Calculated properties

r2SCAN+D4 gives CaLi2Na2P2 (R-3m) (ε_[1-100] = -2.4%, uniaxial) a ⟨ε∞⟩ of 6.516 and a static refractive index n(0) averaged over directions of 2.553.
vdW-DF2 predicts that GdSF (P4/nmm) has a heat of formation of -3.28 eV atom⁻¹.
DFT-PBEsol predicts that Fe2GaV (Fm-3m) (-1.5% biaxial strain in the (001) plane) has a lowest optical-branch frequency at the BZ center (negative for an imaginary mode) of 211.5 1/cm.
DFT-PBEsol gives GaInCu2S4 (I-4) (ε_[110] = +1.5%, uniaxial) a lowest optical-branch frequency at the BZ center (negative for an imaginary mode) of 75.03 1/cm.
DFT-r2SCAN gives Zr3CN2 (Cm) (keeping the Nb3CN2 lattice) an avg. NN distance rNN of 2.219 angstrom and an average distance from the Zr site to its 6 nearest neighbors of 2.241 angstrom.
DFT-PBEsol predicts that PtRuMoTi (Ama2) (remark: without LO-TO splitting) has an ω_max(Γ) of 370 1/cm.
AM05 gives SnAu (Pm-3m) (remark: doubtful: it includes the strain energy of another functional's geometry) a relative total energy (P63/mmc phase taken as zero) of 141.0 meV per atom.
DFT-r2SCAN gives ScK2O6Cl (Fm-3m) (remark: doubtful) a direction-averaged hole mass mh (harmonic mean) of 1.643 m0.
DFT-HSE06 gives AlP (P42/mnm) a lowest optical-branch frequency at the BZ center (negative for an imaginary mode) of 53.63 1/cm.
DFT-r2SCAN predicts that ZnFe2MnN (P4/mmm) has a DOS near EF (about ±0.2 eV) of 0.463 states/eV per atom, a DOS spin polarization near EF of -66.66 % and a highest spin moment of any atom of 3.222 Bohr magnetons.
PET-OMat-S (machine-learned potential) predicts that GeSi4C4Sn (P3m1) has an atomic volume of 13.4 Å³ per atom.
SevenNet-l3i5 (machine-learned potential) gives NaLi2Sb (Fm-3m) a heat of formation of -0.58 eV atom⁻¹.
DFT-PBEsol predicts that Ag2Pd5Ni (P2/m) has a polycrystalline P-wave velocity of 4.742 km/s, a transverse acoustic velocity vT in polycrystalline form of 2.272 km/s and a Debye temperature from elastic wave velocities of 311.3 K.
DFT (LDA) gives NaGeP (R3m) (remark: without LO-TO splitting) an ω_max(Γ) of 370 1/cm.
DFT-PBEsol predicts that ordered SnS1.75Te0.25 (R3m) has a lowest optical-branch frequency at the BZ center (negative for an imaginary mode) of 50.61 1/cm.
LC-ωPBE predicts that Lu4S4TeSe (C2/m) (remark: doubtful: it includes the strain energy of another functional's geometry) has a mixing enthalpy with respect to Immm Lu2S2Se and Immm Lu2S2Te of 13.03 meV per atom.